First-principles data

intermetallic Mo3Pd13 (space group Amm2) | r²SCAN | density ρ 11.63 g/cm^3 | energy relative to competing phases 37 meV atom⁻¹ | cohesion energy 4.44 eV per atom | DOS at the Fermi level 0.72 per eV per atom
strontium cobalt gallium silicide Sr2Co4GaSi3 (space group P4mm) | r²SCAN | density ρ 5.57 g/cm^3 | energy relative to competing phases 50 meV atom⁻¹ | cohesion energy 4.32 eV per atom | DOS at the Fermi level 0.37 per eV per atom
Ba2GeSe (space group Cmcm) | r2SCAN+rVV10 | density ρ 5.07 g/cm^3 | energy relative to competing phases 39 meV atom⁻¹ | cohesion energy 4.33 eV per atom | DOS at the Fermi level 0.21 per eV per atom
niobium palladium selenide Nb2Pd3Se8 (space group Pbam) | r²SCAN | density ρ 6.19 g/cm^3 | energy relative to competing phases -44 meV atom⁻¹ | cohesion energy 4.22 eV per atom
CrAl35As18P18 (space group Pm) | r2SCANh | density ρ 3.10 g/cm^3 | energy relative to competing phases 27 meV atom⁻¹
bismuth scandium telluride BiSc3Te2 (space group Immm) | r2SCAN+rVV10 | density ρ 6.45 g/cm^3 | energy relative to competing phases 49 meV atom⁻¹ | cohesion energy 4.52 eV per atom | DOS at the Fermi level 0.62 per eV per atom
tantalum telluride TaTe3 (space group Cmcm) | r2SCAN+D4 | density ρ 8.61 g/cm^3 | energy relative to competing phases 20 meV atom⁻¹ | DOS at the Fermi level 0.43 per eV per atom
SbSiTe3 (space group R-3) | r2SCAN+rVV10 | density ρ 5.43 g/cm^3 | energy relative to competing phases -24 meV atom⁻¹ | cohesion energy 3.14 eV per atom
strontium ruthenium boride SrRuB (space group P4/nmm) | r2SCAN+rVV10 | density ρ 4.69 g/cm^3 | energy relative to competing phases 4 meV atom⁻¹ | cohesion energy 5.29 eV per atom
hexagonal yttrium indate (space group P63cm) | r²SCAN | density ρ 5.96 g/cm^3 | energy relative to competing phases 4 meV atom⁻¹ | cohesion energy 5.85 eV per atom
AlCa3FeO12SiZr2 (space group I-42d) | r2SCAN+U | density ρ 4.08 g/cm^3 | energy relative to competing phases -9 meV atom⁻¹
intermetallic LiMgRhGa (space group F-43m) | r²SCAN | density ρ 5.88 g/cm^3 | energy relative to competing phases -15 meV atom⁻¹ | cohesion energy 3.42 eV per atom | DOS at the Fermi level 0.38 per eV per atom
titanium tantalum oxide TiTa3O6 (space group R-3) | r2SCAN+rVV10 | density ρ 8.85 g/cm^3 | energy relative to competing phases -5 meV atom⁻¹ | cohesion energy 7.52 eV per atom
calcium chromium tungsten oxide Ca2CrWO6 (space group P-1) | r2SCAN+U | density ρ 5.98 g/cm^3 | energy relative to competing phases 43 meV atom⁻¹
pyrochlore Y2Hf2O7 (space group Fd-3m) | r²SCAN | density ρ 7.51 g/cm^3 | energy relative to competing phases 34 meV atom⁻¹ | cohesion energy 7.55 eV per atom
intermetallic TiTaTc2 (space group Fm-3m) | r²SCAN | density ρ 11.47 g/cm^3 | energy relative to competing phases -15 meV atom⁻¹ | cohesion energy 6.88 eV per atom | DOS at the Fermi level 0.74 per eV per atom
intermetallic Ni2Al3 (space group I4/mmm) | r²SCAN | density ρ 5.28 g/cm^3 | cohesion energy 4.55 eV per atom | DOS at the Fermi level 0.236 per eV per atom; vs experiment: Ni2Al3 (P-3m1): density = 4.9 g/cm³
Ce3GeTe2 (space group C2/m) | r²SCAN | density ρ 6.42 g/cm^3 | energy relative to competing phases -22 meV atom⁻¹ | cohesion energy 4.93 eV per atom | DOS at the Fermi level 0.49 per eV per atom
intermetallic Ca2Pt2Zn (space group Immm) | r²SCAN | density ρ 8.53 g/cm^3 | energy relative to competing phases -29 meV atom⁻¹ | cohesion energy 4.35 eV per atom | DOS at the Fermi level 0.40 per eV per atom
KPtGe2 (space group Cmcm) | r²SCAN | density ρ 6.75 g/cm^3 | energy relative to competing phases 16 meV atom⁻¹ | cohesion energy 3.96 eV per atom | DOS at the Fermi level 0.34 per eV per atom
ordered Ge0.5Si0.5O2 (space group P3121) | r²SCAN | density ρ 3.49 g/cm^3 | energy relative to competing phases 41 meV atom⁻¹ | cohesion energy 5.70 eV per atom
Mn2Ga5 (space group P4/mbm) | r²SCAN | density ρ 7.32 g/cm^3 | energy relative to competing phases 18 meV atom⁻¹ | cohesion energy 3.10 eV per atom | DOS at the Fermi level 0.35 per eV per atom
La3O7Sb (space group Cmcm) | r2SCAN+rVV10 | density ρ 6.61 g/cm^3 | energy relative to competing phases -82 meV atom⁻¹ | cohesion energy 6.44 eV per atom
protactinium zinc germanide PaZnGe2 (space group P4/mmm) | r²SCAN | density ρ 9.54 g/cm^3 | energy relative to competing phases 19 meV atom⁻¹ | cohesion energy 4.26 eV per atom | DOS at the Fermi level 0.82 per eV per atom
intermetallic Zr2NiAl3 (space group R-3m) | r²SCAN | density ρ 5.37 g/cm^3 | energy relative to competing phases 8 meV atom⁻¹ | cohesion energy 5.10 eV per atom | DOS at the Fermi level 0.27 per eV per atom
ordered Hg0.625Cd0.375 (space group C2/m) | r2SCAN+rVV10 | density ρ 12.03 g/cm^3 | energy relative to competing phases 23 meV atom⁻¹ | cohesion energy 0.95 eV per atom | DOS at the Fermi level 0.29 per eV per atom
Ag2HgSnSe2S2 (space group P1) | r2SCAN+rVV10 | density ρ 6.17 g/cm^3 | energy relative to competing phases 25 meV atom⁻¹ | cohesion energy 3.04 eV per atom
zinc beryllium oxide Zn2BeO3 (space group Imm2) | r²SCAN | density ρ 5.23 g/cm^3 | energy relative to competing phases 63 meV atom⁻¹ | cohesion energy 4.54 eV per atom
intermetallic CaMgBi2 (space group P4/nmm) | r2SCAN+rVV10 | density ρ 6.81 g/cm^3 | energy relative to competing phases 40 meV atom⁻¹ | cohesion energy 2.91 eV per atom | DOS at the Fermi level 0.22 per eV per atom
Cs8LaSm7Ge8Se32 (space group P1) | HSEsol | density ρ 5.12 g/cm^3 | energy relative to competing phases 0 meV atom⁻¹
O6SbTiY (space group P312) | r2SCAN+rVV10 | density ρ 5.28 g/cm^3 | energy relative to competing phases 27 meV atom⁻¹ | cohesion energy 6.14 eV per atom
intermetallic Er2CuAl (space group P4/mmm) | r2SCAN+rVV10 | density ρ 8.43 g/cm^3 | energy relative to competing phases 28 meV atom⁻¹ | DOS at the Fermi level 0.61 per eV per atom